DFT results

Compound; Space group; System; Theory; Remark; Result
aluminium nitride; -; vanadium atom occupying an Al lattice site, M_tot = 2 μ_B at q = 0, M_tot = 3 μ_B at q = -1; HISS; -; "generalised configuration coordinate offset ΔQ between the 0 and -1 charge states 0.96 amu^½ Å; largest single-atom relaxation between charge states 0 and -1 0.11 angstrom"
3C-SiC; F-43m; vanadium (V, which isn't a vacancy) on Si's site, net spin 1 μB at charge 0 and 2 μB at charge -1; HISS; -; "generalised configuration coordinate offset ΔQ between the 0 and -1 charge states 0.65 amu^½ Å; largest single-atom relaxation between charge states 0 and -1 0.07 angstrom"
O_i point defect near the interface of a-Al2O3 on a-In3GaZn2O8; -; 6.2 Å into amorphous In3GaZn2O8 from interface 2, bonded to 1 In + 2 O at charge +2 and to 2 In + 1 Zn at charge -2; HSE06; "one site in one model; the glass itself may hold the carrier; the defect moves or rebonds away from this site; not converged with the cell's size; its depth differs with its charge; this method missed its lab check; includes rebonding"; mass-weighted structural difference between the equilibrium geometries in charge states 0 and -2 14.5 amu^½ Å
bixbyite scandium sesquioxide; -; Mg(Sc), on Sc bonded to 6 O at 2.12 Å on average, magnetization 2 μB per cell at charge +1 and 1 μB per cell at charge 0; r²SCAN; "the same atoms are lower as another defect; one charge would lose its carrier to a band"; "generalised configuration coordinate offset ΔQ between the +1 and 0 charge states 1.41 amu^½ Å; largest single-atom relaxation between charge states +1 and 0 0.12 angstrom"
H_i near the SiO2/Al0.25Ga0.75N interface, both polar faces of Al0.25Ga0.75N; -; 0.0 Å into the amorphous SiO2 from interface 2, the N face, (000-1), of Al0.25Ga0.75N against SiO2, bonded to 1 O at charge +1, bonded to 1 N at charge -1; HSE06; "one site in one model; the H stays a proton, with its electrons on the stack's own atoms; its depth differs with its charge; this method missed its lab check; includes rebonding"; mass-weighted structural difference between the equilibrium geometries in charge states +1 and -1 16.6 amu^½ Å
cubic diamond (carbon); -; B(i), N↑ − N↓ equivalent to 0 μB at q = +1 and 1 μB at q = 0, higher-lying local minimum at q = +1; HSE06; -; "generalised configuration coordinate offset ΔQ between the +1 and 0 charge states 0.47 amu^½ Å; largest single-atom relaxation between charge states +1 and 0 0.09 angstrom"
near-interface As vacancy at Al2O3 on cation-terminated In0.5Ga0.5As(001); -; distance into In0.5Ga0.5As from interface 1 of 7.9 Å, interface 1 being the upper (001) face of In0.5Ga0.5As with cation termination, against Al2O3, neighbours 2 Ga + 2 In; HSE06; "one site in one model; one charge is only metastable; the defect moves or rebonds away from this site; not converged with the cell's size; this method missed its lab check; includes rebonding"; mass-weighted structural difference between the equilibrium geometries in charge states -1 and -3 13.8 amu^½ Å
β-trisilicon tetranitride; -; Mg(Si)-Si(N) complex, on N bonded to 3 Si at 1.73 Å on average, magnetization 0 μB per cell at charge +1 and 1 μB per cell at charge 0; DD-r2SCAN; -; "generalised configuration coordinate offset ΔQ between the +1 and 0 charge states 2.16 amu^½ Å; largest single-atom relaxation between charge states +1 and 0 0.27 angstrom"
m-hafnium(IV) oxide; -; Nb(Hf)-Si(Hf) complex, M_tot = 0 μ_B at q = +1, M_tot = 1 μ_B at q = 0; r²SCAN; -; "generalised configuration coordinate offset ΔQ between the +1 and 0 charge states 1.37 amu^½ Å; largest single-atom relaxation between charge states +1 and 0 0.11 angstrom"
gallium mononitride; -; As(N)-V(N) complex, M_tot = 1 μ_B at q = 0, M_tot = 0 μ_B at q = -1; HSE06; -; "generalised configuration coordinate offset ΔQ between the 0 and -1 charge states 2.59 amu^½ Å; largest single-atom relaxation between charge states 0 and -1 0.17 angstrom"
beta-gallium sesquioxide; -; F(O)-V(Ga) complex, 4 O around the Ga site (mean 1.84 Å) and 3 Ga around the O site (mean 1.91 Å), M = 3 μ_B for charge +1, 2 μ_B for charge 0, charge +1 in its metastable form; r²SCAN; one charge would lose its carrier to a band; "generalised configuration coordinate offset ΔQ between the +1 and 0 charge states 2.16 amu^½ Å; largest single-atom relaxation between charge states +1 and 0 0.17 angstrom"
cubic yttrium sesquioxide; -; Sn(Y), on Y bonded to 6 O at 2.28 Å on average, magnetization 0 μB per cell at charge +1 and 1 μB per cell at charge 0; HISS; one charge is never the lowest (negative U); "generalised configuration coordinate offset ΔQ between the +1 and 0 charge states 2.07 amu^½ Å; largest single-atom relaxation between charge states +1 and 0 0.18 angstrom"
monoclinic zirconium(IV) oxide; -; Pb(Zr), M_tot = 1 μ_B at q = +1, M_tot = 0 μ_B at q = 0; HSE06; -; "generalised configuration coordinate offset ΔQ between the +1 and 0 charge states 2.63 amu^½ Å; largest single-atom relaxation between charge states +1 and 0 0.25 angstrom"
hafnium(IV) silicate; No. 141; N(O), M_tot = 1 μ_B at q = 0, M_tot = 0 μ_B at q = -1; DD-r2SCAN; -; "generalised configuration coordinate offset ΔQ between the 0 and -1 charge states 2.71 amu^½ Å; largest single-atom relaxation between charge states 0 and -1 0.14 angstrom"
bixbyite In2O3; Ia-3; Mo on In's site next to interstitial H, on the In site with 6 O neighbours at a mean 2.19 Å, net spin 1 μB at charge +3 and 2 μB at charge +2; HSE06; the pair isn't bound at some charges; "generalised configuration coordinate offset ΔQ between the +3 and +2 charge states 2.02 amu^½ Å; largest single-atom relaxation between charge states +3 and +2 0.19 angstrom"
ordered Hf0.5Zr0.5O2; No. 7; Sb(Hf), M_tot = 1 μ_B at q = -4, M_tot = 0 μ_B at q = -5; DD-r2SCAN; "one charge is never the lowest (negative U); the same atoms are lower as another defect; an unsure charge correction"; "generalised configuration coordinate offset ΔQ between the -4 and -5 charge states 5.19 amu^½ Å; largest single-atom relaxation between charge states -4 and -5 0.53 angstrom"
rutile tin(IV) oxide; -; Os(Sn), N↑ − N↓ equivalent to 0 μB at q = +2 and 1 μB at q = +1, higher-lying local minimum at q = +1; HISS; a lower electronic state was found; "generalised configuration coordinate offset ΔQ between the +2 and +1 charge states 1.91 amu^½ Å; largest single-atom relaxation between charge states +2 and +1 0.11 angstrom"
O vacancy near the amorphous Al2O3/β-Ga2O3(-201) interface; -; at a depth of 3.1 Å in amorphous Al2O3 from interface 1, 3-fold coordinated by Al; HSE06; "one site in one model; one charge is only metastable; a lower structure may be missing; this method missed its lab check; includes rebonding"; mass-weighted structural difference between the equilibrium geometries in charge states +2 and 0 8.3 amu^½ Å
α-quartz silicon(IV) oxide; -; F(i), M_tot = 1 μ_B at q = 0, M_tot = 0 μ_B at q = -1; r²SCAN; -; "generalised configuration coordinate offset ΔQ between the 0 and -1 charge states 3.31 amu^½ Å; largest single-atom relaxation between charge states 0 and -1 0.39 angstrom"
corundum (aluminum(III) oxide); -; Ga(Al)-V(O) complex, M_tot = 0 μ_B at q = 0, M_tot = 1 μ_B at q = -1; r²SCAN; -; "generalised configuration coordinate offset ΔQ between the 0 and -1 charge states 2.75 amu^½ Å; largest single-atom relaxation between charge states 0 and -1 0.25 angstrom"
anatase TiO2; I41/amd; Zn on Ti's site, net spin 1 μB at charge -1 and 0 μB at charge -2; HSE06; one charge is never the lowest (negative U); "generalised configuration coordinate offset ΔQ between the -1 and -2 charge states 2.68 amu^½ Å; largest single-atom relaxation between charge states -1 and -2 0.22 angstrom"
elemental silicon; -; Zn(Si)-Cu(i) complex, M_tot = 1 μ_B at q = 0, M_tot = 0 μ_B at q = -1; DD-r2SCAN; -; "generalised configuration coordinate offset ΔQ between the 0 and -1 charge states 1.46 amu^½ Å; largest single-atom relaxation between charge states 0 and -1 0.11 angstrom"
indium gallium zinc oxide; No. 10; Sn(Ga)-Zn(Ga) complex, cation-ordered structure, total magnetic moment 1 μB for q = +1 and 0 μB for q = 0; r²SCAN; "one charge would lose its carrier to a band; depends on the cell's size"; "generalised configuration coordinate offset ΔQ between the +1 and 0 charge states 0.67 amu^½ Å; largest single-atom relaxation between charge states +1 and 0 0.04 angstrom"
an O vacancy near the interface of amorphous HfO2 on monolayer WS2; -; 5.2 Å into the amorphous HfO2 from interface 1, at a site bonded to 4 Hf; HSE06+D3(BJ); "one site in one model; one charge is only metastable; this method missed its lab check"; mass-weighted structural difference between the equilibrium geometries in charge states +1 and 0 4.9 amu^½ Å
H_i close to the Ge(001)–HfO2 boundary; -; 3.9 Å into Ge from interface 1, upper Ge(001)/HfO2 interface, 1 Ge bonds at q = +1, 1 Ge bonds at q = -1; HSE06; "one site in one model; one charge is only metastable; includes a wider rearrangement of the stack; not converged with the cell's size; its depth differs with its charge; this method missed its lab check; includes rebonding"; mass-weighted structural difference between the equilibrium geometries in charge states +1 and -1 34.0 amu^½ Å
zinc telluride; -; Sn(Zn), M_tot = 1 μ_B at q = +1, M_tot = 0 μ_B at q = 0; r²SCAN; -; "generalised configuration coordinate offset ΔQ between the +1 and 0 charge states 3.26 amu^½ Å; largest single-atom relaxation between charge states +1 and 0 0.13 angstrom"
interstitial O near the interface of ZrO2/SiO2 on Si(001); -; 2.4 Å into the amorphous SiO2 from interface 3, the second interface of SiO2 with ZrO2, bonded to 2 Si at charge 0, bonded to 2 Si at charge -2; HSE06; "one site in one model; one charge is only metastable; the defect moves or rebonds away from this site; not converged with the cell's size; this method missed its lab check; includes rebonding"; mass-weighted structural difference between the equilibrium geometries in charge states 0 and -2 16.5 amu^½ Å
H_i close to the Si(111)–Si3N4 boundary; -; 0.6 Å from interface 1 in a-Si3N4, bonded to 1 N for q = +1 and to 1 Si for q = -1; HSE06; "one site in one model; one charge is only metastable; the glass itself may hold the carrier; its depth differs with its charge; this method missed its lab check; includes rebonding"; mass-weighted structural difference between the equilibrium geometries in charge states +1 and -1 6.6 amu^½ Å
interstitial H near the pseudomorphic Al0.25Ga0.75As/GaAs(001) interface; -; 2.8 Å into the Al0.25Ga0.75As from interface 1, bonded to 1 As + 1 Ga at charge +1, bonded to 1 Al at charge -1; HSE06; "one site in one model; a metastable level; this method missed its lab check; includes rebonding"; mass-weighted structural difference between the equilibrium geometries in charge states 0 and -1 8.7 amu^½ Å
rutile GeO2; P42/mnm; W on Ge's site, net spin 1 μB at charge +1 and 2 μB at charge 0; HSE06; -; "generalised configuration coordinate offset ΔQ between the +1 and 0 charge states 0.85 amu^½ Å; largest single-atom relaxation between charge states +1 and 0 0.05 angstrom"
magnesium monoxide; -; Ga(Mg), M_tot = 0 μ_B at q = +1, M_tot = 1 μ_B at q = 0; HSE06; one charge is never the lowest (negative U); "generalised configuration coordinate offset ΔQ between the +1 and 0 charge states 1.60 amu^½ Å; largest single-atom relaxation between charge states +1 and 0 0.16 angstrom"
In-on-Si substitutional defect near the amorphous SiO2/amorphous InGaZnO4 heterointerface; -; at a depth of 2.1 Å in amorphous SiO2 from interface 2, 4-fold coordinated by O; HSE06; "one site in one model; includes a wider rearrangement of the stack; involves a charge at which the stack's own anions bond to each other; not converged with the cell's size; this method missed its lab check; includes rebonding"; mass-weighted structural difference between the equilibrium geometries in charge states +1 and -1 12.4 amu^½ Å